First-principles data

Formula  Case  Functional  Remark  Frequency of the lowest optical mode at Γ in the 40-atom cell without LO-TO splitting [cm^-1]  Maximum optical phonon frequency at Γ (40-atom cell, LO–TO splitting neglected) [cm^-1]
Sn-doped CaTiO3 perovskite (1 Sn replacing Ti per 8 f.u.)  zero-stress equilibrium geometry, P1 symmetry  PBEsol  not checked against measurements  74  786